Crystal, Case, Theory, Remark, Result
"zinc-blende ZnS(110), with one H2S for each top Zn, a third of them split into SH and H", "band of the torsion of SH bonded to Zn (mixed with the torsion of SH2 bonded to Zn; the lower in wavenumber of 2 such; one mode per cell), 1.2 nm² cell", PBEsol, "not checked against measurements; rough, from few k-points", total in-plane IR intensity per cell (both components added) 39 km/mol
a-SiO₂ with 4.1 surface OH sites per nm², "band of the rock of CH3 bonded to N (mixed with the bend of OH bonded to Si; the 2nd highest in wavenumber of 4 such; one mode per cell) at the reacting site after the step O-H* + O-Hf(C5H5)(NMe2)2* → (O)2Hf(C5H5)(NMe2)* + HNMe2 (earlier: HfCp(NMe2)3 binds at O-H and loses NMe2 as HNMe2), supercell cross-section 1.5 nm²", r2SCAN+rVV10, "not checked against measurements; one small patch, and a learned potential made the glass; the product may have lower forms", "integrated IR absorption intensity per cell, polarised along the surface normal 0.7 km/mol"